Calculations on the reaction Ge-O-H* + SiH3(NiPr2) → Ge-O-SiH3* + HNiPr2 (next cycle's ligand exchange; following O-H* + GeCl4 → O-GeCl3* + HCl and then O-GeCl3* + H2O → O-GeCl2(OH)* + HCl and then O-GeCl2(OH)* + H2O → O-GeCl(OH)2* + HCl and then O-GeCl(OH)2* + H2O → O-Ge(OH)3* + HCl; the grafted Ge is bonded to one O of the surface) on α-cristobalite SiO2(101) slab with 4.9 single Si–OH groups per square nanometer of surface (1.63 nm² cell) with HSE06-D3(BJ)//r2SCAN+rVV10 with a ωB97M-V cluster correction (remark: r2SCAN+rVV10 missed its lab check on barriers; a higher saddle may lie on the way; the saddle covers only a later part of the step; the saddle covers only part of the step) yield an E(TS) − E(adsorbed products) of 0.58 eV.

Calculations on the etch step (*Ge)(*GeH)2GeH + Br(g) → (*Ge)(*GeH)2Ge• + HBr(g) (Br• taking H) on H-Ge(110) surface with each top Ge atom singly terminated (1.36 nm² cell) with r2SCAN+rVV10 (remark: this method missed its lab check on barriers; a barrierless path may exist; a higher saddle may lie on the way; a lower path may exist; other bonds change too; semilocal DFT tends to lower or remove radicals' barriers; the etchant has already bound at the start; the saddle covers only part of the step; the saddle may be that of another motion) yield an E(TS) − E(adsorbed products) of 0.45 eV.